Calculated properties

Crystal	Space group	Case	Theory	Remark	Result
tetragonal dititanium nitride (Ti₂N)	No. 136	interstitial I diffusion, parallel to [001] (fastest direction), I2 pressure of 1 bar, dilute-solution approximation, ignoring compound precipitation	RPBE + harmonic transition-state theory on rescaled r2SCAN geometries and vibrations	not checked against measurements; the lowest interstitial has a host atom off its site, which may take a high barrier to reach; in the undisturbed crystal it would dissolve less, bind to vacancies more strongly and perhaps move faster; the small cell strains the interstitial, raising its energy; the small cell strains the saddle, raising its energy; one saddle of the network is mostly a move of host atoms, with an assumed prefactor; reaching this path from the most stable site may cost more	base-10 logarithm of the permeability in atoms per meter per second at 100 °C -84.0; base-10 logarithm of the permeability in atoms per meter per second at 400 °C -39.3; base-10 logarithm of the permeability in atoms per meter per second at 800 °C -18.4
interstitial Rh in amorphous Si₂N₂O	-	q = -1 e, Fermi level in mid-gap, arithmetic mean over the global-minimum sites of the cells	PBEsol on r2SCAN geometries	not checked against measurements; a learned potential made the glass	heat of solution relative to bulk Rh 1.85 eV; solution energy relative to a free rhodium atom -4.82 eV
AbbA BccB → AbbA CaaC sliding of GaSe-type Ga₂SeTe (Se-Ga-Ga-Te from the bottom) on GaSe-type Ga₂SeTe (Te-Ga-Ga-Se from the bottom)	-	site order: bottom to top, uppercase = anion	LDA	not checked against measurements	fixed lattice constant (a = a_monolayer) 3.865 angstrom; change in the electrostatic potential rise from the vacuum below to the vacuum above 39.4 mV; switchable vertical polarization in 2D (half the absolute difference in areal dipole density between the two states) 0.174 pC/m; interlayer sliding barrier 19.97 meV per unit cell; interlayer sliding barrier per unit area 1.543 meV Å⁻²; maximum interlayer shear stress 355 MPa
hydroxylated β-Ga₂O₃(010) with a terminal-OH coverage of 5.8 per nm² and a bridging-OH coverage of 5.8 per nm²	-	reaction O-H* + Zr(NMe2)4 → O-Zr(NMe2)3* + HNMe2 (first ligand exchange), surface cell area 1.37 nm²	rev-vdW-DF2//r2SCAN+rVV10	not checked against measurements; a surface atom is also pulled from its site; other bonds change too	overall reaction energy, from separated reactants to separated products -1.47 eV; desorption energy E_des (gaseous product) 0.84 eV
Si-O cleavage by aqueous HF/H₃PO₄ in a Si(OSiH₃)₃-OSiH₃ cluster representing SiO₂	-	associative reaction path, 1 M etchant as a preformed complex, 3 added explicit waters	ωB97M-V/C-PCM//B3LYP-D4	this method missed its lab check; the change with temperature is unreliable	log10 of the reaction rate per bond in 1/s from the Eyring equation at 80 °C with the preassociated etchant complex at 1 M -1.5; log10 of the reaction rate per bond in 1/s from the Eyring equation at 160 °C with the preassociated etchant complex at 1 M -1.1
Ge-O bond breaking by HF(aq) in GeO₂ modeled as a Ge(OGeH₃)₂(OH)-OGeH₃ cluster	-	3 extra explicit H2O, [etchant] = 1 M, associative pathway	ωB97M-V/SMD//B3LYP-D4	this method missed its lab check; the change with temperature is unreliable	Gibbs free energy barrier at 80 °C (largest rise from the reactants or any preceding minimum) 56.7 kJ/mol; log10(k_Eyring/s⁻¹) per bond at 80 °C with 1 mol/L etchant 4.5
α-quartz SiO₂(0001) with a geminal silanol density of 9.7 nm⁻²	-	one impact of a neutral 25 eV Ar atom, 0° incidence (along the surface normal), flight line 1.53 Å from O at the top and 1.77 Å from H 0.1 Å beneath the top, slab temperature 0 K, depth = distance below the highest host atom, negative if above	r2SCAN molecular dynamics	one trajectory, not a mean	distance from the projectile to the nearest atom at 1.2 fs 3.34 angstrom; distance from the projectile to the nearest atom at 7.1 fs 2.78 angstrom; distance from the projectile to the nearest atom at 13 fs 2.29 angstrom; distance from the projectile to the nearest atom at 19 fs 1.97 angstrom; distance from the projectile to the nearest atom at 25.3 fs 2.02 angstrom; distance from the projectile to the nearest atom at 32.4 fs 1.75 angstrom
amorphous Ga-Zn mixed oxide with a molar Ga-to-Zn ratio of 1:2	-	O atom (bonded to 4 Zn at 1.91 to 2.03 Å), non-defective cell, melt-quench realization 7	HSE06 on r2SCAN geometries	such values missed their lab check; a learned potential made the glass	C_Q(¹⁷O) -2.44 MHz
surface-fluorinated rutile TiO₂(110) with F coverages of 5.2 nm⁻² (terminal) and 5.2 nm⁻² (bridging)	-	etch step *TiF + HF(g) → *TiF-F + H (on 1 O) (HF splitting its H-F bond), surface unit cell of 1.15 nm²	transition-state theory on r2SCAN+rVV10	not checked against measurements; sensitive to the slab's thickness; the surface is metastable, as it has a lower form	log10 r (r in s⁻¹ per free site) from the gas phase at 1 Torr, 25 °C -12.1; log10 r (r in s⁻¹ per free site) from the gas phase at 1 Torr, 250 °C -6.0; log10 r (r in s⁻¹ per free site) from the gas phase at 1 Torr, 600 °C -2.7; log10 of the surface reaction rate constant in s⁻¹ at 25 °C, from the adsorbed state -7.0; log10 of the surface reaction rate constant in s⁻¹ at 250 °C, from the adsorbed state 0.9; log10 of the surface reaction rate constant in s⁻¹ at 600 °C, from the adsorbed state 5.0
amorphous InGaZnO4	-	reaction Ga-O + NH3 → Ga-NH2 + H-O of one molecule with one Ga-O bond, at one 1.84 Å bond picked as typical, with the attacked Ga bonded to 4 O, and the leaving O to 2 Ga and 1 Zn at angles of 111° and 113° to the bond	PBE0-D3(BJ) on r2SCAN+rVV10 geometries	not checked against measurements; a learned potential made the glass; other bonds change too; the search is unsure in glasses with a metal	energy of the unreacted molecule adjacent to the bond vs. the isolated molecule and guest-free glass 1.08 eV
cubic boron phosphide (BP)	No. 216	substitutional Mn on the B site at the B-core 30° Shockley partial, Burgers vector 1/6⟨112⟩, line along ⟨110⟩, glide plane (111), core structure: glide set, with its core atoms paired along the line, one defect per 12.8 Å of line	dielectric-dependent r2SCAN hybrid on r2SCAN geometries	the same calculation in r2SCAN missed its lab check in Si	defect–dislocation binding energy at midgap E_F, q = 0 at the core and q = -1 in the bulk, positive for attraction 1.85 eV
cubic gallium(III) phosphide (GaP)	No. 216	Li_i at the 90° Ga-core Shockley partial, Burgers vector 1/6⟨112⟩, line along ⟨110⟩, glide plane (111), core structure: glide set, with the double-period reconstruction, one defect per 15.4 Å of line	dielectric-dependent r2SCAN hybrid on r2SCAN geometries	the same calculation in r2SCAN missed its lab check in Si; includes the potential of a charged line, which depends on the cell	defect–dislocation binding energy for q = +1, positive for attraction 0.71 eV
cubic boron nitride (BN)	No. 216	V substituting for B at an undissociated screw dislocation, Burgers vector 1/2⟨110⟩, line along ⟨110⟩, lowest-energy core found, one defect per 10.2 Å of dislocation line	HSE06 on r2SCAN geometries	not checked against measurements	Fermi level above the bulk VBM at which the defect in the bulk changes between charge states 0 and -1 5.47 eV
substitutional Sn on Ni sites at the NiAl(110)/O-terminated α-quartz SiO₂(0001) coincidence interface	-	Ni-site substitutional solute 1.3 Å off the interface plane, 1 solute per 1.74 nm², 15:8 surface-cell ratio, 30° in-plane rotation, SiO₂ under 2.9% and 0.8% strain	r2SCAN	not checked against measurements; an idealized interface, with no sites tried inside the SiO2; the partner has distorted	ΔE_seg from a substitutional site in bulk NiAl (negative = attractive) -3.64 eV
NH₂ on clean α-Al₂O₃(11̄02)	-	intact molecule, surface coverage 0.82 nm^-2	r2SCAN+rVV10	not checked against measurements	adsorption energy (negative if bound) -1.56 eV
amorphous In-Ga-Zn oxide (In:Ga:Zn = 4:1:1)	-	O atom (of a hydroxyl; neighbours Zn at 2.12 Å (which has 5 O), In at 2.18 Å (5 O), In at 2.34 Å (6 O); H at 0.987 Å; 0.99 Å from the defect) at interstitial H (charge +1; as a hydroxyl; nearest metals In at 2.5 Å, Zn at 2.5 Å, In at 2.6 Å, In at 2.8 Å and In at 3.0 Å), 1 eV broadening, energy scale calibrated to ZnO's measured peak	r2SCAN with a full core hole	not checked against measurements; a learned potential made the glass	maximum cross section σ_max of the sole O K-edge absorption peak 1.50 Mb
N2H4 adsorbed on Mo(110) precovered with 2.3 (EtCp) per nm²	-	1.75 nm² cell	RPBE//rev-vdW-DF2	the same calculation in rev-vdW-DF2 missed its lab check on clean surfaces; the clean surface's cell may differ in width	adsorption energy relative to that on the clean surface (positive = destabilized) 0.89 eV
Cu	Fm-3m	randomly placed W atoms on Cu sites, 12.0 per 100 lattice sites	PBEsol	-	mass density 10.9 g/cc; volumetric strain with respect to the ideal crystal with an equal number of sites (error bar of at least 0.5 percentage points) 5.8 %
reaction Ni(CH3CH(CH2)CH3)Cl* → NiCl* + CH3CH(CH2)CH3* on Al-terminated NiAl(100)	-	-	harmonic transition-state theory on RPBE//rev-vdW-DF2	the saddle has no imaginary mode on a rigid slab	log10(k_f/s⁻¹) at 200 °C 8.7; log10(k_f/s⁻¹) at 300 °C 9.4; log10(k_f/s⁻¹) at 400 °C 9.9; log10 k_b (s⁻¹ per site, unit coverages) at 300 °C 5.6
6-atom antimony cluster supported on monolayer PtSe₂ in the 1T phase	-	most stable flat-lying geometry	r2SCAN+rVV10	the flat form isn't level	d_min(Sb-Sb) in the cluster 2.67 angstrom; minimum distance to surface Se atoms 2.94 angstrom; cluster net charge from Bader analysis 0.32 e; total Hirshfeld spin moment of the cluster 0.2 Bohr magnetons; energy to detach the cluster from the support with its shape held frozen (positive if bound) 1.37 eV
hexagonal lanthanum(III) oxide	No. 164	Al_La–N_O complex, charge state -1, at the O site coordinated by 4 La at 2.37–2.45 Å	r2SCAN	-	O Bader charge (one atom, 3.6 Å from the defect center) -1.37 e; average Bader charge of 2 La atoms 3.8 Å from the defect center 2.08 e; La Bader charge (one atom, 3.9 Å from the defect center) 2.10 e; O Bader charge (one atom, 4.1 Å from the defect center) -1.44 e; O Bader charge (one atom, 4.3 Å from the defect center) -1.41 e; average Bader charge of 2 La atoms 5.7 Å from the defect center 2.08 e
SrTiO₃ (amorphous)	-	reaction Ti-O + HCl → Ti-Cl + H-O of one molecule with one Ti-O bond, at a single typical bond 1.83 Å long, where the attacked titanium has 5 Ti–O bonds and the leaving oxygen has 2 O–Ti and 2 O–Sr bonds, the reacting one at 90°, 94° and 129° to the others	r2SCAN on r2SCAN+rVV10 geometries	the same calculation in r2SCAN+rVV10 missed its lab check on reaction energies; a learned potential made the glass; other bonds change too; the search is unsure in glasses with a metal; the molecule falls apart with no barrier; the attacked bond doesn't fully break	product-state energy with the free molecule plus empty glass as the zero of energy (negative = more stable) 0.56 eV
m-hafnium dioxide	-	point defect S_O, charge +4, on the O site with 3 Hf at 2.04 to 2.14 Å, atom: S with 2 O at 1.63 to 1.68 Å and 4 Hf at 2.51 to 3.25 Å, part of the defect	PBEsol ΔSCF on r2SCAN geometries	such values missed their lab check, which had only other elements; metastable, as the same atoms form a lower defect	S 2p binding energy minus that of sulfur substituting for oxygen in charge state 0 5.66 eV
cubic Al₈SbAs₇	No. 216	point defect Mgᵢ, atomically ordered alloy, growth limit most favourable to defect formation, magnesium chemical potential of -0.5 eV measured from the element	r2SCAN with HSE06 band edges	a lower state may be missing; not checked against measurements	formation energy at the VBM for charge state +2 -0.17 eV; ΔH_f (E_F = E_VBM + E_g/2) 1.49 eV
H/Ge(111) at a coverage of one H on every top-layer Ge atom	-	etch step (*Ge)GeH2F + H2O(g) → *GeH + GeH2F(OH)(g) (H2O breaking the last Ge-Ge back bond), 1.25 nm² supercell	r2SCAN+rVV10	-	new Ge-H bond length in the product 1.54 angstrom
gaseous C3F8	-	name: octafluoropropane	binary-encounter-Bethe (BEB) theory on G0W0 levels//ωB97X-D3(BJ)	not checked against measurements	E(σ_max) for electron-impact ionization 122 eV
Pt(CH3C(O)CHC(CH2)O)(acac) adsorbed on Pt(111)	-	acac: acetylacetonate	rev-vdW-DF2	-	shortest adsorbate-surface Pt-Pt bond length 2.79 angstrom; shortest C-Pt distance (adsorbate C, surface Pt) 2.10 angstrom; maximum C–C bond distance in the adsorbate 1.52 angstrom; longest Pt-O bond length in the adsorbate 2.01 angstrom; longest C-O bond length in the adsorbate 1.33 angstrom
the reaction SiH3N(CH3)2* → N(CH3)2* + SiH3* on Si-terminated NbSi2(10-12) precovered with 9.1 Cl per nm²	-	1.53 nm² cell	rev-vdW-DF2	this method missed its lab check on clean surfaces' barriers; the layer has a lower arrangement that the search missed; the surface itself rearranges; the layer rearranges into a higher form than its reference, and a lower one may exist; the search may have missed a lower arrangement of the layer; may include a further rebuilding of the surface	apparent activation energy relative to the gas-phase reactant 0.68 eV
2H-tungsten diselenide	-	point defect Moᵢ	HSE06	a lower state may be missing; a charge may not be stable; this method missed its lab check	highest stable charge state 3 e; lowest stable charge state -1 e
amorphous Ga-Zn oxide (Ga:Zn = 5:1)	-	Ga atom (bonded to 4 O; 2.88 Å from the defect) at an O vacancy with one H 2.4 Å away (charge -1; as H on metal; the missing O was bonded to 2 Ga and 1 Zn; the metals nearest to the vacant site are Ga at 1.5 Å, Zn at 1.7 Å, Ga at 2.1 Å, Ga at 2.6 Å and Ga at 2.9 Å)	LAK on r2SCAN geometries	such values missed their lab check; a learned potential made the glass; metals trap two of the electrons	C_Q (e²qQ/h) of ⁷¹Ga 13.1 MHz
monoclinic ZrO2	P21/c	Al on Zr's site next to Si on Zr's site, charge 0, spin 1/2, about C1 symmetry, nucleus: Al with 6 O at 1.87 to 2.02 Å, part of the defect, 4.98 Å from the atom with the most spin	DD-PBE0 on HSE06 geometries	a lower, rearranged state exists	²⁷Al quadrupolar coupling constant 5.84 MHz; integrated spin magnetization in the atom's Voronoi volume 0.000 electrons
interstitial Si near the interface of SiO2 on Si(001) (model 3)	-	1.0 Å into the amorphous SiO2 from interface 1, bonded to 3 O at charge +2, bonded to 1 H + 3 Si at charge 0, Fermi level at the VBM of Si, against Si	HISS	one site in one model; the defect moves or rebonds away from this site; not checked against measurements	formation energy for a defect charge of +1 2.22 eV